Computed values

Zr<sub>3</sub>SeS<sub>5</sub> in #157 was studied in a fit to the RPA's screening (on r²SCAN's bands), where its inverse screening length μ equals 1.27 Å⁻¹.